DFT results

| Crystal | Functional | Remark | Adsorption energy at the step's foot, from the free atom (negative if bound) [eV] |
|---|---|---|---|
| a single Co adatom at an A step (with a square microfacet) of Cu(111) | PBEsol | the same calculation in r2SCAN+rVV10 missed its lab check on metal adatoms | -4.219 |